Compound	Symmetry	System	Method	Remark	Result
(100) As2Cr surface	C2/m	11.5 Å film	r2SCAN meta-GGA	doubtful	work function 4.7 eV
AlSr2Zn3	P-6m2	-	PET-MAD-S 1.6 (machine-learned potential)	-	energy of formation -0.2 eV per atom
Sn4SeTe3	Cmmm	As substituting for Se, 1 in 4	SevenNet-0 (machine-learned potential)	-	substitution energy 0.8 eV
(010) Mg2Te3Zn surface	Cc	20.1 Å film	TPSS	doubtful: it includes the strain energy of another functional's geometry	surface energy 0.3 J/m²
La2Pd6Sn	P-3m1	(10-11) surface, 7.7 Å film	DFT (PBEsol)	-	work function 3.0 eV
CoCuLa2O6	R-3	-	r2SCAN+rVV10	doubtful	largest spin moment on one atom 2.659 μB
Mg3S2Se	Cc	(010) surface, 6.1 Å film	DFT-LDA	doubtful: it includes the strain energy of another functional's geometry	surface energy 0.7 J/m²
Mg2Hg2TeSe3	Pm	-	HSE06 hybrid DFT	-	calculated band gap 1.3 eV
Al4AsP2Sb	P3m1	-	r2SCAN meta-GGA	-	mean electron mass 0.38 electron masses
In2Sr2Zn	C2/m	-	HSE06 hybrid DFT	-	density of states within about 0.4 eV of the Fermi level 0.554 states/eV per atom
Br3Ca4ClS4Tl4	R3m	-	rev-vdW-DF2	-	mean electron mass 1.24 electron masses
(101) Ge2NiTi surface	P4/nmm	10.1 Å film	HISS	doubtful: it includes the strain energy of another functional's geometry	surface energy 1.7 J/m²
CGaTi6	R-3	-	r2SCAN meta-GGA	-	density of states within about 0.4 eV of the Fermi level 0.913 states/eV per atom
Ge2Ru2Yb	I4/mmm	point defect Ag_Ru, 1 in 10	r2SCAN meta-GGA	-	density of states within about 0.4 eV of the Fermi level 2.777 states/eV per atom
(10-10) AlIn2La6 surface	P-62m	14.6 Å film	DFT (PBEsol)	-	surface energy 0.9 J/m²
(001) NNp surface	Fm-3m	4.8 Å film	DFT (PBEsol)	-	net moment 1.9 μB per atom